1. InSe/HgI₂ van der Waals heterostructure: r2SCAN+rVV10 with HSE06 band edges electron barrier from the lower sheet into the upper -0.192 eV